DFT results

Formula  Space group  Case  Functional  Remark  ΔE_f [eV/atom]
ClSbSe  C2  -  rVV10  -  -0.54
As₄Cd₂SiSn  I4̄2m  -  PBEsol  -  -0.05
Ge₂Hf₂Mo  P4/mbm  -  r2SCAN  -  -0.66
HfPtS₆Zr  P3m1  -  rev-vdW-DF2  -  -1.30
SnGeSeTe  R-3m  R-3m order with 38% unlike pairs  PET-MAD-S 1.6 (machine-learned potential)  -  -0.19
C₂HfN₂Nb₂Ta  C2/m  -  r2SCAN  -  -1.09
SrWF6  Fm-3m  -  r2SCAN  -  -3.06
CoFe₃Ta₄  I4/mmm  -  PBEsol  -  -0.16
Sn₂YZn  P4/nmm  -  r²SCAN-L  doubtful: it includes the strain energy of another functional's geometry  -0.44
Pt2Pd2GeSi3  Pm  -  MACE-MPA-0 (machine-learned potential)  -  -0.58
Mo₁₇O₄₇  P2/m  -  LDA  doubtful: it includes the strain energy of another functional's geometry  -2.37
Hf3TiS8  R-3m  -  r²SCAN+D3(BJ)  -  -1.80
Co₃Ru₇  C2/m  -  PBEsol  -  0.14
AsCaCu  P6₃/mmc  -  PBEsol  -  -0.83
Hf₂S₆Sn  P3̄m1  -  r²SCAN+rVV10  -  -1.45
AlCu₅Hg₂  I4/mmm  -  r²SCAN+SOC  -  0.00